First-principles data

* Cu<sub>4</sub>Pd<sub>15</sub>Mg (P4/mmm): r2SCAN imaginary dielectric function ε<sub>2</sub> (interband only) at 0.5 eV 83, imaginary dielectric function ε<sub>2</sub> (interband only) at 0.75 eV 45, imaginary dielectric function ε<sub>2</sub> (interband only) at 1 eV 33, imaginary dielectric function ε<sub>2</sub> (interband only) at 1.25 eV 26, imaginary dielectric function ε<sub>2</sub> (interband only) at 1.5 eV 23, imaginary dielectric function ε<sub>2</sub> (interband only) at 2 eV 17
* ZnPtSr<sub>2</sub> (Amm2): r2SCAN imaginary dielectric function ε<sub>2</sub> (interband only) at 0.5 eV 36, imaginary dielectric function ε<sub>2</sub> (interband only) at 0.75 eV 36, imaginary dielectric function ε<sub>2</sub> (interband only) at 1 eV 22, imaginary dielectric function ε<sub>2</sub> (interband only) at 1.25 eV 18, imaginary dielectric function ε<sub>2</sub> (interband only) at 1.5 eV 14, imaginary dielectric function ε<sub>2</sub> (interband only) at 2 eV 12
* zeta phase Zn<sub>13</sub>Fe: r2SCAN imaginary dielectric function ε<sub>2</sub> (interband only) at 3 eV 22, imaginary dielectric function ε<sub>2</sub> (interband only) at 5 eV 3.9
* Ir<sub>2</sub>NiSc<sub>3</sub> (Cmmm): r2SCAN imaginary dielectric function ε<sub>2</sub> (interband only) at 3 eV 7.7, imaginary dielectric function ε<sub>2</sub> (interband only) at 5 eV 14
* Sn<sub>2</sub>Ga<sub>2</sub>Ag<sub>5</sub> (P-1): r2SCAN imaginary dielectric function ε<sub>2</sub> (interband only) at 3 eV 11, imaginary dielectric function ε<sub>2</sub> (interband only) at 5 eV 3.5
* InMg<sub>2</sub>LaGe (I4mm): r2SCAN imaginary dielectric function ε<sub>2</sub> (interband only) at 0.5 eV 74, imaginary dielectric function ε<sub>2</sub> (interband only) at 0.75 eV 42, imaginary dielectric function ε<sub>2</sub> (interband only) at 1 eV 23, imaginary dielectric function ε<sub>2</sub> (interband only) at 1.25 eV 19, imaginary dielectric function ε<sub>2</sub> (interband only) at 1.5 eV 21, imaginary dielectric function ε<sub>2</sub> (interband only) at 2 eV 19
* Mg2RhZn (Cmcm): r2SCAN imaginary dielectric function ε<sub>2</sub> (interband only) at 3 eV 13, imaginary dielectric function ε<sub>2</sub> (interband only) at 5 eV 4.6
* InLa<sub>2</sub>CaN (P4/mmm): r2SCAN+rVV10 imaginary dielectric function ε<sub>2</sub> (interband only) at 0.5 eV 28, imaginary dielectric function ε<sub>2</sub> (interband only) at 0.75 eV 18, imaginary dielectric function ε<sub>2</sub> (interband only) at 1 eV 15, imaginary dielectric function ε<sub>2</sub> (interband only) at 1.25 eV 15, imaginary dielectric function ε<sub>2</sub> (interband only) at 1.5 eV 17, imaginary dielectric function ε<sub>2</sub> (interband only) at 2 eV 17